At the optB88-vdW//rev-vdW-DF2 level, atomic H adsorbed on Ru(0001) precovered with 1.3 cod per nm² (1.59 nm² cell, cod: 1,5-cyclooctadiene) (remark: the same calculation in rev-vdW-DF2 missed its lab check on clean surfaces; the clean surface's cell may differ in width) shows an adsorption energy penalty vs. the clean surface (positive = weaker binding) of 0.00 eV.
According to RPBE//rev-vdW-DF2, NH2NH adsorbed on Rh(211) precovered with 1.7 hfac per nm² (1.78 nm² cell, hfac: hexafluoroacetylacetonate) (remark: the same calculation in rev-vdW-DF2 missed its lab check on clean surfaces; the layer rearranges into a higher form than its reference, and a lower one may exist; the layer has a lower arrangement that the search missed; the search may have missed a lower arrangement of the layer; the clean surface's cell may differ in width) has an adsorption energy penalty vs. the clean surface (positive = weaker binding) of 0.33 eV.
According to rev-vdW-DF2, SiHI2 adsorbed on Ni/Si-terminated NiSi(111) precovered with 1.9 dmap per nm² (1.54 nm² cell, dmap: 1-dimethylamino-2-propoxide) (remark: this method missed its lab check on clean surfaces; an adsorbed state may be short-lived; the layer has a lower arrangement that the search missed; the clean surface's cell may differ in width) has an adsorption energy penalty vs. the clean surface (positive = weaker binding) of 0.04 eV.
At the r2SCAN+rVV10//rev-vdW-DF2 level, CH3CH2OH adsorbed on Mo(110) precovered with 8.9 Cl per nm² (1.12 nm² cell) (remark: the same calculation in rev-vdW-DF2 missed its lab check on clean surfaces; it binds differently on the clean surface) shows an adsorption energy penalty vs. the clean surface (positive = weaker binding) of 0.76 eV.
At the optB88-vdW//rev-vdW-DF2 level, Si3H8 adsorbed on Si-terminated tetragonal MoSi2(112) precovered with 3.6 (Cp) per nm² (1.65 nm² cell) (remark: the same calculation in rev-vdW-DF2 missed its lab check on clean surfaces; the search may have missed a lower arrangement of the layer; the clean surface's cell may differ in width) shows an adsorption energy penalty vs. the clean surface (positive = weaker binding) of 0.07 eV.
According to rev-vdW-DF2, SiHCl2 adsorbed on Si-terminated CoSi2(111) precovered with 3.4 (EtCp) per nm² (1.49 nm² cell) (remark: this method missed its lab check on clean surfaces; the layer has a lower arrangement that the search missed; the clean surface's cell may differ in width) has an adsorption energy penalty vs. the clean surface (positive = weaker binding) of 0.36 eV.